Simulation summary

[PET-OMAD-S (machine-learned potential)] R8 germanium(11-20) [R-3, no. 148], H-capped slab of thickness 11.1 Å: E_surf with the bulk solid and H2 molecules as reference states = 0.453 J m⁻²
[r²SCAN] ZnGeN2 [P3m1], Fe substituting for Ge, 1 in 9: lattice parameter a = 3.168 Å, cell length c = 5.289 Å, mean distance between the dopant and its 4 nearest neighbours = 1.992 Å, volume change per atom = -0.335 %
[LAK] FeSi-type cobalt monosilicide(001), film 6.6 angstroms in thickness: work function = 4.5 eV [expt.: CoSi (P213): work function = 4.87 eV (polycrystal)]
[r²SCAN+rVV10] IrCo3Si4 [R3], Au substituting for Ir, 1 in 4: calculated E_gap (HOMO-LUMO) = 0.000 eV